r2SCAN gives O-site F in monoclinic indium gallium zinc oxide (P2/m, No. 10) (row-ordered Ga/Zn, charge state +1, Cs symmetry) a F–Zn bond length at the defect of 2.143 angstrom and a net spin magnetic moment of 0 Bohr magnetons.